crystal & space group & system & functional & remark & work function φ [eV] \\
\hline
Cu2 Zn3(100) slab & Fdd2 & 8.7-Å-thick slab & optB88-vdW & - & 4.5 \\
In1 Rh1 Zn1 Zr1(110) slab & F$\bar{4}$3m & 6.9-Å-thick slab & HSE06 & - & 4.1 \\
Mo1 Pd1 Ta2(110) slab & P4/mmm & 9.1-Å-thick slab & PBEsol & - & 4.7 \\
Cu3 Ga3 Rh1(0001) slab & P6$_3$/m & 8.2-Å-thick slab & HISS & - & 4.7 \\
Pd2AgSn8 & C2/m & (100) surface, 8.2 Å film & r²SCAN & - & 4.3 \\
Ag4 Al1(110) slab & I4/m & 13.5-Å-thick slab & PBEsol & - & 4.2 \\
C3 Ti2 Zr2(010) slab & C2/m & 6.5-Å-thick slab & vdW-DF3-opt1 & - & 3.4 \\
Al3 Mn1 Si2 Zr3(10$\bar{1}$0) slab & P$\bar{6}$2m & 5.7-Å-thick slab & r2SCAN+rVV10 & - & 3.6 \\
Cu2 La2 Mg1(101) slab & P4/mbm & 7.0-Å-thick slab & HSE06 & - & 2.8 \\
La1 Pt2 Ti1 Zn1(100) slab & I$\bar{4}$m2 & 8.1-Å-thick slab & r²SCAN & - & 3.6 \\
MoIr & - & (110) film, about 10 Å thick ({100} on the underlying cubic axes), with Rh for the outermost Ir & HSE06 & - & 4.3 \\
Ni2 Y1 Zn4 & - & (100) surface slab, thickness: approx. 10 Å, indexing: ordered cell, substitution: Ag for outermost Zn & mBEEF & - & 4.1 \\
Co1 Ti1 & - & (001) surface slab, approximately 8 Å thick & vdW-DF-cx & - & 3.9 \\
In1 Sn1 Sr2(100) slab & P2$_1$/m & 18.7-Å-thick slab & HSE06 & - & 3.0 \\
Ca1 Cu2 Si1(10$\bar{1}$0) slab & P6$_3$/mmc & 3.5-Å-thick slab & PBEsol & - & 3.4 \\
Co2 Hf2 Zn1(100) slab & Immm & 8.0-Å-thick slab & r²SCAN & - & 4.4 \\
Ag3 Al4 Zn4(100) slab & P$\bar{1}$ & 14.1-Å-thick slab & r2SCAN+SOC & - & 4.4 \\
Ga2 Ta3 Zr1(110) slab & Fmm2 & 8.9-Å-thick slab & AM05 & - & 3.7 \\
Br2 Cl4 K2 Ru1(101) slab & I4/mmm & 11.4-Å-thick slab & TM & - & 5.6 \\
Si1 Ta1 Ti1 & - & (100) surface slab, film thickness ~11 Å, plane indexed on the ordered lattice & rev-vdW-DF2 & - & 4.2 \\
L12 Ni$_3$Sn(111) slab & - & 4.2-Å-thick slab & PBEsol & - & 4.7 \\
Au1 Ba1 Mg2 Pt1(100) slab & I4mm & 6.6-Å-thick slab & r2SCAN+D3(BJ) & doubtful & 3.3 \\
Co1 Fe3 Ta2 & - & (10$\bar{1}$0) surface slab, thickness: approx. 12 Å, indexing: ordered cell, substitution: Ru for outermost Fe & HSE03 & doubtful & 4.4 \\
Al1 Mg2 Rh2(100) slab & P4/mbm & 6.3-Å-thick slab & HSE06 & - & 3.7 \\